First-principles data

Cu6Pt2Mn in C2/m, no. 12, (100) surface, t_film = 10.5 Å
functional: SevenNet-0 (machine-learned potential)
remark: not the ground state
surface energy per unit area: 1.3 J m-2

TiYNO2 in I212121, no. 24, neutral O self-interstitial, 40-atom simulation cell, with respect to the elemental phases
functional: r²SCAN
ΔE_f: 1.2 eV